When tetragonal diiron boride is calculated with r2SCAN, the total magnetic moment per atom is 1.55 μB/atom. When it is measured, the saturation moment per atom is 1.27 μB (extrapolated to 0 K).